According to PBEsol ΔSCF on r2SCAN+rVV10 geometries, an N atom (bonded to 2 C and Zr, and to Si of the surface) of intact adsorbed Zr(NMe2)4 on α-cristobalite SiO2(101) slab with a surface F density of 4.9 atoms/nm² (coverage 0.61 × 10¹⁴ cm⁻²) (remark: not checked against measurements; at best metastable, as a reacted form is lower) has a N 1s XPS chemical shift referenced to nitrogen bonded to 2 C and Zr in gaseous tetrakis(dimethylamido)zirconium(IV) of 2.31 eV. According to r2SCAN ΔSCF on r2SCAN+rVV10 geometries, an N atom (bonded to 2 C and Si, and to Hf of the surface) of intact adsorbed SiMe3(NMe2) on fluorinated (001)-oriented m-HfO2 slab with 7.6 bridge-bonded F atoms per nm² (coverage 0.95 × 10¹⁴ cm⁻²) (remark: not checked against measurements; one of several forms of this termination; the surface is metastable, as it has a lower form) has a N 1s BE shift referenced to N attached to 2 C and one Si in TMSDMA vapor of 0.90 eV, an initial-state N 1s binding-energy shift vs. N bound to 2 C and Si in gas-phase (dimethylamino)trimethylsilane (DMATMS) of 2.31 eV and a N 1s XPS shift, final-state part (ref. N bonded to 2 C and 1 Si in SiMe3(NMe2) gas) of -1.41 eV.